DD-PBE0 run on self-trapped holes (a peroxide at charge +2) in amorphous In-Ga oxide (In:Ga = 3:1), on atoms within a few Å of an O site at the top of the valence band, originally bonded to In at 2.02 Å, In at 2.05 Å, In at 2.10 Å (remark: a learned potential made the glass; not checked against measurements, and a related check on crystals missed; a single hole may be bound too weakly; one site in one model) finished: effective correlation energy U = -0.83 eV
HSE06+D3(BJ) run on Se vacancy near the interface of amorphous HfO2 on monolayer WSe2, 1.6 Å into the monolayer WSe2 from interface 1, at a site bonded to 3 W (remark: one site in one model; this method missed its lab check) finished: effective correlation energy U (charge -1) = 0.53 eV
HSE06 run on H interstitial near the Al2O3/Al0.25Ga0.75N(0001) interface, 4.6 Å into the Al0.25Ga0.75N from interface 1, the Ga face, (0001), of Al0.25Ga0.75N against Al2O3, bonded to 1 N at charge +1, bonded to 1 Al + 2 Ga at charge -1 (remark: one site in one model; the H stays a proton, with its electrons on the stack's own atoms; its depth differs with its charge; this method missed its lab check) finished: effective correlation energy U (charge 0) = -1.68 eV
HSE06 (relaxed in HSE06) run on oxygen interstitial in a-InGaZnO4, at a site where it rests at charge 0 as a peroxide ion, with O bonded to Ga at 1.94 Å, In at 2.21 Å, and O bonded to In at 2.10 Å, Zn at 2.17 Å (remark: a learned potential made the glass; not checked against measurements, and a related check on crystals missed; one site in one model) finished: effective correlation energy U = -0.57 eV
TASK run on Ti_Hf point defect close to the interface of amorphous HfO2 on amorphous SiO2, 0.4 Å into the amorphous HfO2 from interface 2, at a site bonded to 7 O (remark: one site in one model; not converged with the cell's size; the same calculation in HSE06 missed its lab check) finished: effective correlation energy U (charge -1) = 1.13 eV
HSE06 (relaxed in HSE06) run on interstitial O in amorphous In-Ga-Zn oxide (In:Ga:Zn = 4:1:1), mean over sites (remark: a learned potential made the glass; not checked against measurements, and a related check on crystals missed) finished: effective correlation energy U = -0.70 eV
HSE06 (relaxed in HSE06) run on N on O's site in amorphous In-Zn oxide (In:Zn = 1:2), at an O site originally bonded to Zn at 1.92 Å, Zn at 1.99 Å, Zn at 2.06 Å, In at 2.28 Å (remark: a learned potential made the glass; not checked against measurements, and a related check on crystals missed; one site in one model) finished: effective correlation energy U = -0.38 eV
TASK run on O vacancy near the (1-100)-oriented 4H-SiC/SiO2 interface, 4.6 Å into the amorphous SiO2 from interface 2, at a site bonded to 2 Si (remark: one site in one model; the same calculation in HSE06 missed its lab check) finished: effective correlation energy U (charge 0) = 1.48 eV, effective correlation energy U (charge -1) = 0.45 eV
DD-PBE0 run on an interstitial O2 molecule in amorphous In-Ga oxide (In:Ga = 1:1), at a site beside a void where it rests at charge 0 as a triplet O2 molecule, with O bonded to no metal, and O bonded to no metal (remark: a learned potential made the glass; not checked against measurements, and a related check on crystals missed; one site in one model) finished: effective correlation energy U = 0.26 eV
r2SCAN run on N on O's site in amorphous In-Zn oxide (In:Zn = 1:1), at an O site originally bonded to Zn at 1.93 Å, In at 2.11 Å, In at 2.13 Å, In at 2.62 Å (remark: a learned potential made the glass; not checked against measurements, and a related check on crystals missed; a single hole may be bound too weakly; one site in one model) finished: effective correlation energy U = 0.30 eV
HSE06 run on O vacancy in the vicinity of the a-SiO2/a-Al2O3 interface, 1.4 Å into the amorphous SiO2 from interface 2, at a site bonded to 1 Al + 1 Si (remark: one site in one model; not converged with the cell's size; this method missed its lab check) finished: effective correlation energy U (charge +1) = -1.31 eV
HSE06 run on O2 interstitial in amorphous Ga2O3, at a site beside a void where it rests at charge 0 as a triplet O2 molecule, with O bonded to no metal, and O bonded to no metal (remark: a learned potential made the glass; not checked against measurements, and a related check on crystals missed; one site in one model) finished: effective correlation energy U = 0.03 eV
TASK run on Si_2Ge≡Si• center near the nitrided SiO2/Si0.75Ge0.25(110) interface (Si0.75Ge0.25 strained to match Si), 1.0 Å into the Si0.75Ge0.25 from interface 2 (remark: one site in one model; the same calculation in HSE06 failed its lab check on Si and SiC) finished: effective correlation energy U (charge 0) = 0.82 eV
HSE06 run on hydrogen interstitial close to the amorphous Al2O3/amorphous InGa3Zn2O8 interface, 1.4 Å into the amorphous InGa3Zn2O8 from interface 2, bonded to 1 O at charge +1, bonded to 2 Ga at charge -1 (remark: one site in one model; this method missed its lab check) finished: effective correlation energy U (charge 0) = -3.42 eV
HSE06 run on H interstitial at Si3N4/polar Al0.25Ga0.75N interfaces, 5.8 Å into the Al0.25Ga0.75N from interface 2, the N face, (000-1), of Al0.25Ga0.75N against Si3N4, bonded to 1 N at charge +1, bonded to 3 Al at charge -1 (remark: one site in one model; the H stays a proton, with its electrons on the stack's own atoms; its depth differs with its charge; this method missed its lab check) finished: effective correlation energy U (charge 0) = -2.80 eV
HISS run on single N-for-O substitution in an amorphous oxide with cation composition In:Ga:Zn = 3:1:2, at an O site originally bonded to In at 2.03 Å, In at 2.05 Å, In at 2.08 Å (remark: a learned potential made the glass; not checked against measurements, and a related check on crystals missed; a single hole may be bound too weakly; one site in one model) finished: effective correlation energy U = 1.97 eV
HSE06 (relaxed in HSE06) run on interstitial O in amorphous In-Ga-Zn oxide (In:Ga:Zn = 1:1:4), at a site where it rests at charge 0 as a peroxide ion, with O bonded to Zn at 2.03 Å, Zn at 2.10 Å, Zn at 2.11 Å, and O bonded to Zn at 1.96 Å, In at 2.26 Å (remark: a learned potential made the glass; not checked against measurements, and a related check on crystals missed; one site in one model) finished: effective correlation energy U = -0.78 eV
DD-PBE0 run on single N-for-O substitution in an amorphous oxide with cation composition In:Ga:Zn = 1:4:1, at an O site originally bonded to Ga at 1.87 Å, Ga at 2.10 Å, In at 2.18 Å (remark: a learned potential made the glass; not checked against measurements, and a related check on crystals missed; a single hole may be bound too weakly; one site in one model) finished: effective correlation energy U = 1.28 eV
HISS run on single N-for-O substitution in an amorphous oxide with cation composition In:Ga:Zn = 2:2:1, mean over sites (remark: a learned potential made the glass; not checked against measurements, and a related check on crystals missed; a single hole may be bound too weakly) finished: effective correlation energy U = 0.52 eV
HSE06 run on near-interface N vacancy in Si3N4/Si(001), 2.1 Å into the amorphous Si3N4 from interface 1, at a site bonded to 3 Si (remark: one site in one model; this method missed its lab check) finished: effective correlation energy U (charge 0) = 0.77 eV
HSE06 (relaxed in HSE06) run on oxygen interstitial defect in amorphous In-Ga-Zn oxide of metal composition In:Ga:Zn = 5:1:6, at a site where it rests at charge 0 as a peroxide ion, with O bonded to In at 2.24 Å, In at 2.31 Å, Zn at 2.42 Å, and O bonded to In at 2.20 Å, In at 2.31 Å, In at 2.35 Å (remark: a learned potential made the glass; not checked against measurements, and a related check on crystals missed; one site in one model) finished: effective correlation energy U = -0.93 eV
HISS run on interstitial H near the interface of SiO2 on Si(001) under 1.5% biaxial tension, 5.5 Å into the amorphous SiO2 from interface 1, bonded to 1 O at charge +1, bonded to 1 Si at charge -1 (remark: one site in one model; the same calculation in HSE06 missed its lab check) finished: effective correlation energy U (charge 0) = -1.37 eV
r2SCAN run on O vacancy in the vicinity of the a-Al2O3/a-HfO2 interface, 0.5 Å into the amorphous HfO2 from interface 2, at a site bonded to 1 Al + 3 Hf (remark: one site in one model; the same calculation in HSE06 missed its lab check) finished: effective correlation energy U (charge 0) = 1.19 eV
r2SCAN run on N_O in amorphous Ga-Zn oxide (Ga:Zn = 1:5), at an O site originally bonded to Zn at 1.93 Å, Zn at 1.95 Å, Zn at 1.95 Å, Zn at 2.02 Å (remark: a learned potential made the glass; not checked against measurements, and a related check on crystals missed; a single hole may be bound too weakly; one site in one model; the holes would rather be in the valence band) finished: effective correlation energy U = 0.84 eV
HSE06 (relaxed in HSE06) run on +2 charge state of the peroxide created when holes self-trap in amorphous 1:3:6 In-Ga-Zn oxide, on atoms within a few Å of an O site at the top of the valence band, originally bonded to Zn at 1.83 Å, Zn at 1.84 Å, Zn at 1.89 Å (remark: a learned potential made the glass; not checked against measurements, and a related check on crystals missed; one site in one model) finished: effective correlation energy U = -0.36 eV
TASK run on O vacancy near the interface of SiO2 deposited on the polar faces of GaN, 3.6 Å into the amorphous SiO2 from interface 1, the Ga face, (0001), of GaN against SiO2, at a site bonded to 2 Si (remark: one site in one model; a nearby site is lower; a lower state of another sort isn't counted; not converged with the cell's size; the same calculation in HSE06 missed its lab check) finished: effective correlation energy U (charge +1) = -0.80 eV
r2SCAN run on interstitial O in amorphous In-Ga-Zn oxide (In:Ga:Zn = 2:3:1), at a site where it rests at charge 0 as a peroxide ion, with O bonded to In at 2.11 Å, In at 2.17 Å, and O bonded to In at 2.12 Å, In at 2.12 Å (remark: a learned potential made the glass; not checked against measurements, and a related check on crystals missed; a single hole may be bound too weakly; one site in one model; a lower form of another sort isn't counted) finished: effective correlation energy U = -0.38 eV
HISS run on O vacancy in the vicinity of the a-In3GaZn2O8/a-HfO2 interface, 2.8 Å into the amorphous In3GaZn2O8 from interface 2, at a site bonded to 3 In + 1 Zn (remark: one site in one model; a lower structure may be missing; the same calculation in HSE06 missed its lab check) finished: effective correlation energy U (charge +1) = -0.18 eV
TASK run on O vacancy close to the o-Hf0.5Zr0.5O2(100)/a-Al2O3 heterointerface, 0.0 Å into the amorphous Al2O3 from interface 1, at a site bonded to 2 Al + 1 Hf + 1 Zr (remark: one site in one model; the same calculation in HSE06 missed its lab check) finished: effective correlation energy U (charge 0) = 0.81 eV, effective correlation energy U (charge -1) = 0.29 eV
HISS run on O vacancy in the vicinity of the a-Al2O3/a-ZrO2 interface, 4.1 Å into the amorphous ZrO2 from interface 2, at a site bonded to 3 Zr (remark: one site in one model; not converged with the cell's size; a lower structure may be missing; the same calculation in HSE06 missed its lab check) finished: effective correlation energy U (charge +1) = -0.08 eV
r2SCAN run on +2 charge state of the peroxide created when holes self-trap in amorphous 4:2:3 In-Ga-Zn oxide, on atoms within a few Å of an O site at the top of the valence band, originally bonded to In at 2.10 Å, In at 2.11 Å, In at 2.17 Å, Zn at 2.34 Å (remark: a learned potential made the glass; not checked against measurements, and a related check on crystals missed; a single hole may be bound too weakly; one site in one model; the holes would rather be in the valence band) finished: effective correlation energy U = 0.01 eV
HSE06 run on silicon dangling bond back-bonded to one silicon and two germanium atoms near the interface of HfO2/SiO2 on Si0.75Ge0.25(001) biaxially strained to match silicon, 0.6 Å into the Si0.75Ge0.25 from interface 4, the lower (001) face of Si0.75Ge0.25 against SiO2 (remark: one site in one model; this method failed its lab check on Si and SiC) finished: effective correlation energy U (charge 0) = 0.80 eV